ordered Ca$_{0.25}$Sr$_{0.75}$ in Pm-3m, cubic by PBE -> V/N 51.4 Å^3/atom
Cd$_3$SSe$_2$ in R3, rhombohedral, (0001) in-plane biaxial strain of +3% by r2SCAN -> V/N 28.6 Å^3/atom
CrNbN$_2$ in R-3m, rhombohedral, under 5 GPa by r2SCAN (remark: doubtful: it relaxed to a cell whose proportions differ from the given one's by over 8%) -> magnetic moment per atom 0.60 μB/atom
BiVSe$_4$ in P-6m2, hexagonal by r2SCAN+rVV10 -> magnetic moment per atom 0.18 μB/atom
TaVSe$_5$ in I4mm, tetragonal by PBE -> magnetic moment per atom 0.12 μB/atom
CoAu$_2$Cu in C2/m, monoclinic, (100) in-plane biaxial strain of +2% by SevenNet-0 (machine-learned potential) -> V/N 15.4 Å^3/atom
ordered In$_{0.75}$Ga$_{0.25}$Te in I422, tetragonal, uniaxial strain ε = -0.8% along [001] by optB88-vdW -> V/N 32.8 Å^3/atom
MgAl$_3$B$_8$ in Pmmm, orthorhombic, (001) in-plane biaxial strain of +3.6% by PET-MAD-S 1.6 (machine-learned potential) -> lowest zone-center optical phonon frequency (negative if imaginary) 181.0 cm-1
La$_2$YLuO$_6$ in P3m1, trigonal, (0001) in-plane biaxial strain of -2.25% by PBEsol -> total energy per atom referenced to zero strain 13.14 meV per atom, average in-plane stress (tensile positive) -6.599 GPa
Ba$_3$TaTi$_2$O$_9$ in P4/mmm, tetragonal, uniaxial strain ε = -3% along [110] by PBE -> cell parameter a 4.021 Å, lattice parameter c 12.41 Å, density ρ 6.895 g/cc, average nearest-neighbor distance ⟨d$_{NN}$⟩ 2.161 Å, shortest Ti–X distance (X in the first shell) 1.983 Å, longest Ti–X distance (X = first-shell neighbor) 2.211 Å
NaLaHf$_2$Te$_6$ in Amm2, orthorhombic by MACE-MPA-0 (machine-learned potential) (remark: without LO-TO splitting) -> highest Γ-point phonon frequency 163 cm-1
SnPSe$_3$ in P2$_1$/c, monoclinic, uniaxial strain ε = -3% along [100] by LDA (remark: doubtful: the k-points may have missed a band edge, or a crossing of bands) -> electron effective mass m* 0.46 m_0
InAlPAs in R3m, rhombohedral by GFN1-xTB (tight binding) -> V/N 23.6 Å^3/atom
ordered Sc$_{0.5}$Al$_{0.5}$N in Pna2$_1$, orthorhombic, (100) in-plane biaxial strain of -0.75% by PBEsol -> (100) out-of-plane strain 0.916 %
Sr$_2$CdTeO$_6$ in C2/m, monoclinic by PBEsol -> ⟨d⟩ from the Cd site to its 6 NNs 2.253 Å
SnWO$_5$ in Pmm2, orthorhombic by HSE06@PBE -> calculated E$_g$ 2.12 eV
MgHgTe10 in C2/m, at 4 GPa by PBEsol -> V/N 28.1 Å^3/atom
β-Lu$_2$Si$_2$O$_7$, uniaxial strain ε = -1.2% along [100] by PET-OMat-S (machine-learned potential) -> total energy per atom referenced to zero strain 1.289 meV per atom, uniaxial stress σ (positive in tension) -2.691 GPa
Na$_2$IrO$_3$ in C2/m, monoclinic, (001)-plane biaxial strain: -4.5%, cell clamped out of plane by PBE -> electronic density of states near the Fermi level (within about 0.4 eV) 0.473 states/eV per atom, spin polarization P close to the Fermi level -45.67 %, maximum spin magnetic moment on a single atom 0.640 μ_B, average in-plane stress (tensile positive) -11.87 GPa [experimental value: unstrained Na2IrO3 (C2/m): ordered moment = 0.22 μB (for Ir, zigzag order, neutron diffraction)]
CuAu-ordered GaP$_{0.5}$As$_{0.5}$, uniaxial strain ε = -0.5% along [001] by HSE06@PBE -> calculated smallest direct gap 1.923 eV [experimental value: GaP0.5As0.5 (alloy, F-43m): smallest direct gap = 2.04 eV (polycrystal, 1e+17 carriers per cm³, 300 K, electroreflectance)]
Ta2O5 in Cmmm, -0.5% biaxial strain in the (100) plane by PBE+rVV10L (remark: doubtful) -> electron effective mass m* 0.40 m_0
Sn$_2$Ge$_3$Pb$_3$ in P3m1, trigonal by r2SCAN -> density ρ 6.819 g/cc, average nearest-neighbor distance ⟨d$_{NN}$⟩ 2.726 Å, cell parameter a 4.505 Å, lattice parameter c 14.92 Å, ⟨d⟩ from the Pb site to its 4 NNs 2.835 Å
CdCoO3 in P4/mmm, started as P4/mbm by PBEsol -> V/N 10.2 Å^3/atom
BaCuTiO4 in I4mm, at 6 GPa by PBEsol -> cell parameter a 3.677 Å, lattice parameter c 12.45 Å, density ρ 6.168 g/cc, average nearest-neighbor distance ⟨d$_{NN}$⟩ 2.017 Å, shortest Ti–X distance (X in the first shell) 2.008 Å, longest Ti–X distance (X = first-shell neighbor) 2.008 Å